Task: estimate the hybrid DFT (HSE06) result for ordered GeTe$_{0.875}$Se$_{0.125}$ (R3m).
Answer: p-type Fermi surface complexity factor calculated with the HSE06 hybrid functional 9.4, hole mass m$_h$ along the lowest-mass direction with the HSE06 hybrid functional 0.20 m_0, maximum effective mass of holes over all directions with the HSE06 hybrid functional 0.29 m_0, smallest HSE06 direct gap between the top two valence bands near the band edge 0.12 eV, assured p-type complexity factor at the HSE06 level 5.6 and assured hole density-of-states effective mass (HSE06) 0.96 m_0

Task: estimate the DFT (r2SCAN) result for Lu5S2 (C2/c).
Answer: compression modulus 66 GPa

Q: What does DFT (r2SCAN) give for the (11-3) facet of YRh$_3$As$_2$ (C2/m)?
A: The r²SCAN adsorption energy of O is -0.39 eV, the r²SCAN adsorption energy of C is 2.29 eV and the r2SCAN adsorption energy of C relative to that of O is 2.673 eV.

Task: estimate the DFT (r2SCAN) result for ZrTi$_2$N$_4$ (Cmcm).
Answer: compression modulus 259 GPa